Compound, Space group, System, Method, Result
ordered Sb₂STe₁.₅Se₀.₅, Pm, -, PET-MAD-S 1.6+D3(BJ) (machine-learned potential), bulk modulus B 26 GPa
palmierite-type strontium orthovanadate, -, biaxially strained by +1.5% in the (101̄0) plane, DFT-r2SCAN, strain energy per atom 3.359 meV atom⁻¹; mean in-plane stress (negative in compression) 2.459 GPa
Au₅Mn, Cmmm, same cell size and shape as MnPd₅, DFT (LDA), calculated bandgap energy 0.0 eV
Ir6Ge2Si, P-6, -, DFT-r2SCAN, formation enthalpy -0.1 eV atom⁻¹